DFT results

Compound & Space group & Method & Result \\
\hline
PuNpBr$_5$ & P2$_1$/m, No. 11 & r²SCAN+rVV10 & m$_h$* along b 3.1 m_e; hole effective mass m$_h$* at 18° from [100] 18 m_e; effective hole mass along a direction tilted 18° from the normal to the a–b plane 20 m_e \\
Cu$_2$CsBr$_3$ & Cmcm, No. 63 & r²SCAN+rVV10 & mean Bader basin volume V$_{Bader}$ of Cs 37.5 Å^3; mean Bader basin volume V$_{Bader}$ of Cu 14.0 Å^3; mean Bader basin volume V$_{Bader}$ of Br 33.9 Å^3 \\